Calculated properties

bare Mo(110), reaction MoO2Cl2 → MoO2Cl* + Cl* at a full inhibitor layer of 3-hexyne (bound by hexyne → C6H9* + ½ H2; 3.3 per nm²), less one molecule per cell,, 1.54 nm² cell, gas at 10 Pa
functional: transition-state theory on r2SCAN+rVV10
remark: not checked against measurements; an unconfirmed saddle; other bonds change too; the product can fall back, so it assumes a further step that takes 1 s; with estimated vibrations
log₁₀ of the net reaction rate per surface site (s⁻¹) at 250 °C, side reactions ignored: 1.2
log₁₀ of the net reaction rate per surface site (s⁻¹) at 400 °C, side reactions ignored: 0.9
log₁₀ of the net reaction rate per surface site (s⁻¹) at 550 °C, side reactions ignored: 0.8

Al(acac)Cl* → AlCl* + acac* on the Al/Rh-terminated RhAl(110) surface, acac: acetylacetonate
functional: optB88-vdW//rev-vdW-DF2
remark: this method puts whole depositions too far uphill
reaction energy for separately adsorbed reactants and products: 0.96 eV

Ti2N (titanium nitride) (space group P4_2/mnm, tetragonal), copper diffusing interstitially
functional: r2SCAN
μ(Cu) in the lowest-energy state: 0.0 Bohr magnetons
defect-induced volume change upon relaxation, lowest-energy state: 10.1 Å³
shortest Cu-Ti distance in the lowest-energy state: 2.25 Å
shortest Cu-N distance in the lowest-energy state: 2.64 Å

BOC(CF3)(CHC(CF3)(O))/Ir(111)
functional: rev-vdW-DF2
remark: this method missed its lab check
ΔEf (references: BH3(g), H2O(g), CH4(g), HF(g), H2(g)): 6.12 eV

amorphous In-Ga oxide (In:Ga = 3:1), O atom (bonded to 3 In; 2.96 Å from the defect) at an O vacancy (charge 0; the missing O was bonded to 4 In; nearest metals In at 1.9 Å, In at 2.1 Å, In at 2.3 Å, In at 3.0 Å and Ga at 3.2 Å)
functional: r2SCAN
remark: such values missed their lab check; a learned potential made the glass; it may ionize in a larger cell
¹⁷O quadrupole coupling C_Q (eQV_zz/h): 4.91 MHz
asymmetry parameter of the nuclear quadrupole interaction: 0.68

the gas-phase dissociative ionization e⁻ + SiCl2(C2H4) → SiCl(C2H4) + Cl⁺ + 2 e⁻
functional: CCSD(T)//ωB97X-D3(BJ)
remark: not checked against measurements
0 K thermochemical threshold energy: 17.49 eV

the gas-phase dissociative electron attachment e⁻ + Ti(O)H2 → TiH2 + O⁻
functional: ωB97M-V//ωB97X-D3(BJ)
remark: not checked against measurements; unsure, as CCSD(T) disagrees
0 K thermochemical threshold energy: 5.25 eV

α-quartz SiO2 (space group P3_221, trigonal), H_i–Hf_Si complex, charge 0, spin 1/2, about C1 symmetry, nucleus: O with 2 Si at 1.61 to 1.62 Å, 2.33 Å from the atom with the most spin, mean of 2 alike
functional: HSE06
remark: this charge is never the stable one
isotropic hyperfine interaction with the oxygen-17 nucleus: -16.9 MHz
electron–nuclear dipolar coupling constant T for ¹⁷O (A∥ = A_iso + 2T): -4.83 MHz
quadrupolar coupling constant χ of oxygen-17: -5.33 MHz
nuclear quadrupole coupling asymmetry η: 0.17
Voronoi atomic spin population ρ: 0.025 electrons
spin-up minus spin-down s occupation in the atom's PAW sphere: 0.002 electrons

gamma-MoC (space group P-6m2), r2SCAN structure
functional: r2SCAN
areal ballistic conductance for transport normal to the (0001) plane: 0.337 ×10¹⁵ S/m²
areal ballistic conductance for transport normal to the (10-10) plane: 0.437 ×10¹⁵ S/m²
areal ballistic conductance for transport normal to the (11-20) plane: 0.440 ×10¹⁵ S/m²
areal ballistic conductance for transport normal to the (10-11) plane: 0.441 ×10¹⁵ S/m²

polar orthorhombic (Pca21) HfO2 with Mg on 6.25% of the cation sites and compensating vacancies on 3.12% of the O sites, (111) film at +2% biaxial strain, one quasi-random Hf30Mg2O62 cell, single domain, axis 1 the long one and 3 along the polarization as counted from fluorite
functional: r2SCAN+rVV10
remark: not checked against measurements
piezoelectric constant e33: -0.77 C/m²
piezoelectric constant e31: -1.12 C/m²
piezoelectric constant e32: -1.16 C/m²
piezoelectric constant e15: 0.02 C/m²
piezoelectric constant e24: 0.74 C/m²

amorphous Al2O3 with 7.2 OH per nm², reaction O-[C4H12NSi]* + Mo(NMe2)4 → O-Mo(NMe2)3* + [C4H12NSi]NMe2 (Mo(NMe2)4 = tetrakis(dimethylamido)molybdenum) at a full inhibitor layer of bis(dimethylamino)dimethylsilane (bound by SiMe2(NMe2)2 + H* → SiC4H12N* + C2H7N; 1.8 per nm²), 1.11 nm² cell
functional: r2SCAN+rVV10
remark: not checked against measurements; its electronic state is in doubt; one patch of a glass that a learned potential made; the slab has a lower form
ΔE_rxn (separated reactants → adsorbed products): 1.33 eV

O-precovered Ru(0001) (0.25 ML, hcp sites, 2×2), surface Ru atom (bonded to 9 Ru, and to Cl of the adsorbate; 1.2 Å below the adsorbate-free surface's top heavy atom) beside intact adsorbed SiMe2Cl2, surface coverage 0.99 nm⁻²
functional: r2SCAN+rVV10
remark: at best metastable, as a reacted form is lower
shortest Ru–Ru bond: 2.58 Å
maximum Ru–Ru bond length: 2.72 Å
surface–adsorbate Ru–Cl bond length: 2.56 Å

the gas-phase dissociation IrCp(CO)(CNMe) → IrCp(CO) + CNMe, CNMe: methyl isocyanide
functional: r2SCAN-D4//ωB97X-D3(BJ)
remark: not checked against measurements; a ground state's spin is unsure
energy required to break the bond at T = 0 K: 3.09 eV

amorphous oxide with a metal composition of In:Ga:Zn = 10:1:1, O atom (bonded to 3 In; to 4 In without the defect; 2.65 Å from the defect) at an O vacancy (charge +2; the missing O was bonded to 3 In; nearest metals In at 2.4 Å, In at 2.6 Å, In at 2.9 Å, In at 2.9 Å and Zn at 3.2 Å)
functional: r2SCAN
remark: such values missed their lab check; a learned potential made the glass
¹⁷O quadrupole coupling C_Q (eQV_zz/h): 5.10 MHz
asymmetry parameter of the nuclear quadrupole interaction: 0.03

the gas-phase dissociative ionization e⁻ + Si(NCO)3 → Si(NCO)2 + NCO⁺ + 2 e⁻
functional: ωB97M-V//ωB97X-D3(BJ)
remark: not checked against measurements
0 K thermochemical threshold energy: 14.76 eV

low-density amorphous InGaZnO4 (4.75 g/cm³), O atom (neighbours Ga at 1.84 Å (which has 4 O), In at 2.10 Å (4 O), In at 2.15 Å (6 O); 2.65 Å from the defect) at an O vacancy (charge 0; the missing O was bonded to 1 In, 1 Ga and 2 Zn; nearest metals Zn at 2.1 Å, Ga at 2.2 Å, In at 2.3 Å, Zn at 2.4 Å and Zn at 3.0 Å)
functional: LAK with a full core hole on r2SCAN geometries
remark: such values missed their lab check; a learned potential made the glass
O K-edge XAS onset shift vs. the same atom in the defect-free structure: 0.15 eV
shift of the intensity-weighted mean energy of the O K-edge absorption vs. the same atom with the defect absent: 0.15 eV